amorphous HfO2 surface at a coverage of 6.7 F atoms per nm², surface Hf atom (bonded to 3 O and 3 F, and to F of the adsorbate; 2.7 Å below the adsorbate-free surface's top heavy atom) beside intact adsorbed HF, adsorbed at an areal density of 0.84/nm²
functional: HSE06 ΔSCF on r²SCAN+rVV10 geometries
remark: its lab check passed, but had no case like this; one small patch, and a learned potential made the glass; the surface is metastable, as it has a lower form; at best metastable, as a reacted form is lower; a bond of the surface opens; less sure for a transition metal in a compound
Hf 4f7/2 core-level shift with respect to the substrate line: 0.85 eV